According to DFT-HSE06, RbHgBeF6 in C2, monoclinic has a calculated bandgap of 1.96 eV.
At the DFT-HSE06 level, BaCrWO6 in C2, monoclinic shows a calculated bandgap of 2.71 eV.
At the DFT-HSE06 level, MgTaTeO6 in P-31c, trigonal shows a calculated bandgap of 0.65 eV.
According to DFT-HSE06, SrLaMgTaO6 in F-43m, cubic has a calculated bandgap of 5.22 eV.
According to DFT-HSE06, NaMn2H2Si3BO11 in P-1 has a calculated bandgap of 4.54 eV.
According to DFT-HSE06, Sr2PbCl6 in P42/mnm has a calculated bandgap of 5.58 eV.
At the DFT-HSE06 level, BaCuBi in P63/mmc, hexagonal shows a calculated bandgap of 0.24 eV.
According to DFT-r2SCAN, SrFe2P4 in I4/mmm, tetragonal has a calculated bandgap of 0.00 eV.
According to DFT-HSE06, C15H26Br2N2Zn in P1 has a calculated bandgap of 6.02 eV.
At the r2SCAN+rVV10 level, AgHg5O6 in P-1 shows a calculated bandgap of 0.38 eV.
At the DFT-HSE06 level, InGa2TiBr6 in P-1, triclinic shows a calculated bandgap of 1.22 eV.
According to DFT-HSE06, K4NaNp3O12 in Im-3m has a calculated bandgap of 2.95 eV.
According to DFT-HSE06, C2I2F4 in P21/c, monoclinic has a calculated bandgap of 4.04 eV.
At the DFT-HSE06 level, CsNpPuO6 in C2/m, monoclinic shows a calculated bandgap of 2.35 eV.
According to DFT-HSE06, LiGaSiO4 in Pna21, orthorhombic has a calculated bandgap of 6.22 eV.
According to DFT-HSE06, CaGaTaO5 in C2/c, monoclinic has a calculated bandgap of 5.31 eV.
According to DFT-r2SCAN, WNi5Pt6 in Immm, orthorhombic has a calculated bandgap of 0.00 eV.
According to DFT-HSE06, RbCuBr6 in P-1, triclinic has a calculated bandgap of 0.68 eV.
At the DFT-HSE06 level, YMnInSe3 in P21/m, monoclinic shows a calculated bandgap of 1.66 eV.
According to DFT-HSE06, Mo2O2(PO4)(P2O7) in P-1, triclinic has a calculated bandgap of 1.44 eV.
At the DFT-HSE06 level, Cs2Tl2IrO4 in C2/m shows a calculated bandgap of 1.90 eV.
At the DFT-r2SCAN level, TaV3Mo4 in Pmmm shows a calculated bandgap of 0.00 eV.
At the DFT-r2SCAN level, Fe3NiPt4 in Pmma shows a calculated bandgap of 0.00 eV.
At the DFT-r2SCAN level, Hf2ZrSb in Cmcm, orthorhombic shows a calculated bandgap of 0.00 eV.
At the DFT-HSE06 level, GaAlF4 in C2/m, monoclinic shows a calculated bandgap of 4.49 eV.
According to DFT-r2SCAN, WPt6Zn in P4/mmm, tetragonal has a calculated bandgap of 0.00 eV.
According to DFT-r2SCAN, MnFeSn in Cmcm, orthorhombic has a calculated bandgap of 0.00 eV.
According to DFT-HSE06, C7H9LiO9S in P-1 has a calculated bandgap of 4.01 eV.
According to DFT-HSE06, Eu3InP3 in Pnma, orthorhombic has a calculated bandgap of 0.17 eV. When it is measured, the band gap is 0.5 eV (approximate, from ln rho = Eg/2kT fit over 130-300 K, resistivity vs temperature).
According to DFT-HSE06, KAcSnS4 in P21/m, monoclinic has a calculated bandgap of 3.22 eV.
According to DFT-HSE06, Na2LiAs2 in C2/m, monoclinic has a calculated bandgap of 0.00 eV.
At the DFT-HSE06 level, HoHO in F-43m (remark: 4f levels left out) shows a calculated bandgap of 4.99 eV.